Simulation summary

crystal, space group, theory, energy of formation [eV/atom]
LiNbOsSi, F-43m, DFT-LDA, -0.50
Zr₂MnB₄, Immm, r2SCAN+rVV10, -0.54